Computed values

β-Si₃N₄, (O_{N} + V_{N}) complex, charge +1, spin 1/2, on the N site with 3 Si at a mean 1.73 Å and the N site with 3 Si at a mean 1.74 Å, about Cs symmetry, nucleus: N with 3 Si at 1.75 to 1.77 Å, 3.89 Å from the atom with the most spin
functional: hybrid DFT (HSE06)
remark: this charge is never the stable one
integrated p spin density inside the atomic PAW sphere: 0.002 electrons

HfZrO4 (Pc), Al on Zr's site, polar orthorhombic phase, Hf and Zr in alternate (001) planes, charge +1, spin 1, about C1 symmetry, nucleus: O with 1 Al at 2.03 Å and 2 Hf at 2.17 to 2.32 Å, with the most spin, mean of 2 alike
functional: hybrid DFT (HSE06)
remark: a lower, rearranged state exists
integrated p spin density inside the atomic PAW sphere: 0.665 electrons

bixbyite In₂O₃, Mg_{In}, charge +1, spin 1, on the In site with 6 O at a mean 2.19 Å, about C1 symmetry, nucleus: O with 1 Mg at 2.20 Å and 2 In at 2.20 to 2.30 Å, with the most spin
functional: hybrid DFT (HSE06)
remark: a lower, rearranged state exists
integrated p spin density inside the atomic PAW sphere: 0.644 electrons

anatase (TiO₂), Ge_{Ti}, charge +1, spin 1/2, about Cs symmetry, nucleus: Ti with 6 O at 1.83 to 2.09 Å, 2.09 Å from the atom with the most spin
functional: hybrid DFT (HSE06)
integrated p spin density inside the atomic PAW sphere: -0.003 electrons
d-projected spin magnetization within the atom's PAW sphere: -0.021 electrons

monoclinic HfO2 (P21/c), Si on Hf's site next to a vacancy of Hf, charge -3, spin 1/2, about C1 symmetry, nucleus: O with 2 Hf at 2.11 to 2.21 Å, with the most spin
functional: hybrid DFT (HSE06)
integrated p spin density inside the atomic PAW sphere: 0.703 electrons

sinoite (Si₂N₂O), V_{N}, charge -2, spin 1/2, about C1 symmetry, nucleus: N with 3 Si at 1.68 to 1.88 Å, 1.88 Å from the atom with the most spin
functional: hybrid DFT (HSE06)
integrated p spin density inside the atomic PAW sphere: 0.020 electrons

wurtzite GaN (P6₃mc), (F_{N} + V_{Ga}) complex, charge +1, spin 1, about Cs symmetry, nucleus: N with 3 Ga at 1.87 to 1.88 Å, 3.41 Å from the atom with the most spin
functional: hybrid DFT (HSE06)
remark: the ground state is unsure
integrated p spin density inside the atomic PAW sphere: 0.095 electrons

quartz (SiO₂) (P3₂21), (Zr_{Si} + Oᵢ) complex, charge +2, spin 1, about C1 symmetry, nucleus: O with 2 Si at 1.62 Å, 2.85 Å from the atom with the most spin
functional: hybrid DFT (HSE06)
integrated p spin density inside the atomic PAW sphere: 0.008 electrons

alpha-Al₂O₃ (R-3c), (Ge_{Al} + V_{O}) complex, charge 0, spin 1/2, about C1 symmetry, nucleus: O with 4 Al at 1.85 to 1.97 Å, 3.91 Å from the atom with the most spin
functional: hybrid DFT (HSE06)
integrated p spin density inside the atomic PAW sphere: 0.023 electrons

monoclinic ZrO₂, Nᵢ, charge 0, spin 1/2, about C1 symmetry, nucleus: O with 3 Zr at 2.05 to 2.17 Å, 2.52 Å from the atom with the most spin
functional: hybrid DFT (HSE06)
remark: this charge is never the stable one
integrated p spin density inside the atomic PAW sphere: 0.040 electrons

zincite (ZnO), Oᵢ, charge +1, spin 1/2, about C1 symmetry, nucleus: O with 4 Zn at 1.93 to 1.99 Å, 2.7 Å from the atom with the most spin
functional: hybrid DFT (HSE06)
integrated p spin density inside the atomic PAW sphere: 0.013 electrons

β-Ga2O3 (C2/m), interstitial O, charge +1, spin 1/2, about C1 symmetry, nucleus: O with 3 Ga at 1.84 to 1.94 Å, 2.54 Å from the atom with the most spin
functional: hybrid DFT (HSE06)
integrated p spin density inside the atomic PAW sphere: 0.024 electrons

InGaZnO4 (P2/m), Mg on Zn's site next to interstitial O, Ga and Zn ordered in rows, charge +1, spin 1/2, about Cs symmetry, nucleus: O with 2 Ga at 1.86 to 2.14 Å, 1 Mg at 1.97 Å and 1 Zn at 1.98 Å, 2.58 Å from the atom with the most spin, mean of 2 alike
functional: hybrid DFT (HSE06)
integrated p spin density inside the atomic PAW sphere: 0.025 electrons

rutile GeO₂, V_{Ge}, charge 0, spin 1, about Cs symmetry, nucleus: O with 3 Ge at 1.83 to 1.90 Å, 4.49 Å from the atom with the most spin, mean of 2 alike
functional: hybrid DFT (HSE06)
remark: a lower, rearranged state exists; the state is in doubt; the ground state is unsure
integrated p spin density inside the atomic PAW sphere: 0.006 electrons

hafnon (HfSiO₄), V_{Si}, charge -1, spin 1/2, about C1 symmetry, nucleus: O with 1 O at 1.31 Å, part of the defect and with the most spin
functional: hybrid DFT (HSE06)
integrated p spin density inside the atomic PAW sphere: 0.570 electrons